Simulation summary

DFT-r2SCAN predicts that BaTiN₂ (P4/nmm, #129) has a mass density of 5.55 g/cm3, an energy relative to competing phases of -127 meV per atom and a cohesive energy of the solid of 5.60 eV/atom.
DFT-r2SCAN gives the Zr-Mo compound ZrMo$_3$ (Pm$\bar{3}$n) an enthalpy of formation of 0.26 eV/atom.
PBE gives the VN-gated HfO$_2$/SiO$_2$ bilayer (2.1 nm/0.7 nm) containing 1 cap-plane Sc along with 3 O-plane and 4 contact-plane vacancies a V$_{GS}$(th) of 0.0573 V, a log10 of the gate leakage current density of -4.13 A/cm², a channel sheet carrier density of 9.59 10¹²/cm², a Φ$_m$,eff of 4.27 eV and an interface separation work (W$_{sep}$) of 7.32 J m-2.
the study of a defect (r2SCAN, against HSE06's band edges) predicts that P incorporated on the S sublattice in potassium platinum sulfide K$_2$PtS$_2$ (Immm) has an E$_f$(defect) at E$_F$ = (E$_V$ + E$_C$)/2 for the most favorable chemical potentials of 0.98 eV.